Calculated properties

Crystal  Space group  Case  Theory  Remark  Result
solid Ga(C14H26N3)(Et)2 (C14H26N3 has SMILES CC(C)(C)NCc1ccc(CNC(C)(C)C)[n-]1)  -  hypothetical P21/c molecular crystal with 4 formula units in the primitive cell, packing taken from the Al analog  rev-vdW-DF2  -  ρ 1.273 g/cm3; unit-cell length along the unique axis 17.697 angstrom
layered hexagonal (held flat) AlN with Y on 16.7% of the cation sites  -  clamped to the wurtzite phase's (0001) plane at +3% biaxial strain, one quasi-random Al40Y8N48 cell  LDA  not checked against measurements  energy relative to the wz film 183.6 meV per formula unit
4H-SiC  P63mc  vacancy of C, on the quasi-cubic site of C, net spin 1 μB at charge +1 and 0 μB at charge 0, in a metastable form at charge 0  r²SCAN  a lower electronic state was found; such barriers missed their lab check, and real ones can be far lower  classical barrier for electron capture at charge state +1 (configuration-coordinate diagram) 0.18 eV; Marcus electron-capture barrier, q = +1 0.10 eV; Marcus hole-capture barrier, q = 0 0.25 eV
the gas-phase reaction CH3C(CH2)NC(CH3)NC(CH3)CH3 → CH3C(CH3)NC(CH3)NH + CH2CCH2  -  -  r2SCAN+rVV10//PBE0-D3(BJ)  not checked against measurements  enthalpy change for the reaction at 298 K 145.5 kJ/mol
Si(NH2)2F-NHSiH3 + H3O⁺ acid hydrolysis reaction in water (Si–N cleavage, silicon nitride cluster model)  -  extra explicit waters: 6, etchant: 1 M, mechanism: associative, path: alternative to the lowest found  r2SCAN-D4/SMD//B3LYP-D4  this method missed its lab check; ωB97M-V's Si-N barriers are far below those from measured etch rates  activation free energy at 25 °C (largest rise from the reactants or any earlier minimum) 26.3 kJ/mol
reaction Rh(CH2CHCHCH2)(Cp)* + O* → Rh(Cp)* + CH2CHCHCH2O* on Rh(211)  -  -  r2SCAN+rVV10//rev-vdW-DF2  the same calculation in rev-vdW-DF2 missed its lab check; the path may rise further; a much lower path may exist; only an estimate, as no saddle converged; the slab's lower magnetic state isn't used  activation energy E_a (reference: reactants adsorbed separately) 1.83 eV
reaction C2F5CN(g) → CF2CF2CN(g) + F(g)  -  parent molecule: pentafluoropropionitrile  r2SCAN-D4//ωB97X-D3(BJ)  not checked against measurements  bond dissociation energy at 0 K 5.16 eV
gaseous ZrF3(NMe2)  -  name: (dimethylamido)trifluorozirconium  ωB97X-D3(BJ)  -  center-to-ligand Zr-F separation 1.921 angstrom; d(Zr–N) 1.995 angstrom; smallest angle subtended at zirconium by two bonded fluorine atoms 107 degrees; maximum F–Zr–F valence angle 113 degrees; angle F-Zr-N 108 degrees
CH3C(CH)OH on Mo(110)  -  -  RPBE//rev-vdW-DF2  the same calculation in rev-vdW-DF2 missed its lab check  formation energy E_f with respect to gaseous CH4, H2O and H2 3.07 eV
lithium–sodium neutral-atom pair in isolation  -  spin treatment: unrestricted, state: lowest found  scalar-relativistic PBE0  unlike r2SCAN's  excess of α over β electrons at an interatomic distance of 0.2 Å 0.00
wurtzite aluminum nitride  P6_3mc  Zr substitutional on Al, charge state q = 0, spin S = 1/2, defect density 1×10²⁰ cm⁻³  r2SCAN + T-matrix and Boltzmann transport  this method missed its lab check; leaves out scattering by the defect's spin or reorientation; the change in the bonds probably reaches beyond the atoms calculated; the force constants are rough  ⟨τ_ph-def⁻¹⟩ at 2 THz 94 ns⁻¹; ⟨τ_ph-def⁻¹⟩ at 3 THz 52 ns⁻¹; ⟨τ_ph-def⁻¹⟩ at 4 THz 300 ns⁻¹; ⟨τ_ph-def⁻¹⟩ at 6 THz 150 ns⁻¹; ⟨τ_ph-def⁻¹⟩ at 8 THz 120 ns⁻¹; ⟨τ_ph-def⁻¹⟩ at 12 THz 130 ns⁻¹
iron–hafnium neutral-atom pair in isolation  -  ΔE = E_pair − ΣE_atom, lowest electronic state identified  scalar-relativistic LDA  not checked against measurements  V(r = 0.3 Å) 10240.4 eV; V(r = 0.35 Å) 6786.4 eV; V(r = 0.4 Å) 4579.6 eV; V(r = 0.45 Å) 3170.4 eV; V(r = 0.5 Å) 2256.1 eV; V(r = 0.6 Å) 1206.4 eV
single nickel atom substituted into the palladium lattice 3.9 Å beneath the (100) face  -  -  rev-vdW-DF2  magnetic, but relaxed without spin  Ni height above the topmost atoms of the clean surface -3.90 angstrom; distance of Ni from the ideal lattice position 0.02 angstrom; nearest Ni–Pd separation 2.72 angstrom; Bader charge on Ni 0.27 e; greatest distance moved by a host atom 0.06 angstrom
alpha-gallium nitride  -  Rh in an interstitial position, total magnetic moment 1 μB for q = 0 and 0 μB for q = -1, metastable configuration at q = 0  DD-r2SCAN  such barriers missed their lab check, and real ones can be far lower  classical barrier for electron capture at charge state 0 (configuration-coordinate diagram) 0.06 eV; Marcus electron-capture barrier, q = 0 0.05 eV; Marcus hole-capture barrier, q = -1 2.09 eV
dissociative electron attachment to gas-phase IrFCl3 yielding Cl⁻ and IrFCl2  -  -  r2SCAN-D4//ωB97X-D3(BJ)  not checked against measurements  thermochemical onset at 0 K -0.72 eV
molybdenum disilicide  I4/mmm  freestanding 0.59 nm (101) film, 6 atomic planes, both surfaces ending in Si 0.99 Å above the adjacent Mo plane as cut, ordered F overlayer adsorbed on the upper surface at a coverage of 7.4 atoms nm⁻²  PBEsol on rescaled r2SCAN geometries  -  DOS at E_F per conductor atom 0.337 states/(eV atom)
polar orthorhombic (Pca21) Hf0.5Zr0.5O2 with Ga on 6.25% of the cation sites and Ta on 6.25% of the cation sites  -  stress-free, one quasi-random Hf14Zr14Ga2Ta2O64 cell, uniform polarization reversal with the polar and spacer layers swapping roles  LDA  not checked against measurements; another path to the same state is lower  activation barrier for ferroelectric switching 108.5 meV per formula unit
BHF2 on Ru(0001)  -  -  RPBE//rev-vdW-DF2  the same calculation in rev-vdW-DF2 missed its lab check  adsorption energy, with more negative values meaning stronger binding -0.38 eV; formation energy E_f with respect to gaseous HF, BH3 and H2 -3.10 eV
amorphous HfO2 with 6.7×10¹⁴ OH/cm²  -  reaction O-[C3H9Si]* + Hf(MeCp)2Me2 → O-Hf(MeCp)2Me* + [C3H9Si]Me (Hf(MeCp)2Me2 = dimethylbis(methylcyclopentadienyl)hafnium) at a full inhibitor layer of (dimethylamino)trimethylsilane (bound by SiMe3(NMe2) + H* → SiC3H9* + C2H7N; 2.5 per nm²), less one molecule per cell,, supercell area of 1.19 nm²  optB88-vdW//r2SCAN+rVV10  not checked against measurements; a higher saddle may lie on the way; an unconfirmed saddle; one patch of a glass that a learned potential made  transition-state energy relative to the separated reactants 2.16 eV; activation energy from the adsorbed state 3.49 eV
non-crystalline In–Ga–Zn oxide with [In]:[Ga]:[Zn] = 1:1:4  -  Zn atom (bonded to 4 O at 1.96 to 2.07 Å), pristine, quenched model 3  r2SCAN with semicore states  such values missed their lab check; a learned potential made the glass  QCC C_Q for Zn-67 13.9 MHz
non-crystalline In–Ga–Zn oxide with [In]:[Ga]:[Zn] = 5:1:3  -  Zn atom (with a share of the trapped electrons; neighbours O at 2.00, 2.05 and 2.46 Å; nearest metal Zn at 2.51 Å; 1.84 Å from the defect) at an O vacancy (charge 0; the missing O was bonded to 2 In and 2 Zn; nearest metals Zn at 1.7 Å, Zn at 1.8 Å, In at 2.4 Å, In at 2.7 Å and Zn at 2.7 Å)  r²SCAN  not checked against measurements; a learned potential made the glass; with the core hole its sign may differ  Zn 1s XPS binding energy shift (initial-state approximation) referenced to the mean of all Zn sites in the defect-free film 1.03 eV; initial-state ΔBE(Zn 1s) vs. the same atom without the defect 0.38 eV
CF2O on Co(0001)  -  -  optB88-vdW//rev-vdW-DF2  the same calculation in rev-vdW-DF2 missed its lab check  adsorption energy, with more negative values meaning stronger binding -0.56 eV; formation energy (gas-phase reference states: H2O, CH4, HF, H2) 2.12 eV
tetragonal germanium dioxide  -  Ga_i diffusion, path: the lowest for long-range travel along one line, charge +3  GGA-PBEsol  a rival form or path lies close; not checked against measurements  migration volume ΔV_m = ∂E_m/∂P -0.2 Å3; strain derivative of the migration barrier for biaxial strain in the (001) plane (tensile positive) -71 meV/%; strain sensitivity of the diffusion (migration) barrier, ∂E_m/∂ε, uniaxial stress along [100], tension positive -18 meV/%
dissociative electron attachment to gas-phase BOF yielding O⁻ and BF  -  -  B2GP-PLYP-D3(BJ)//ωB97X-D3(BJ)  not checked against measurements  thermochemical onset at 0 K 6.08 eV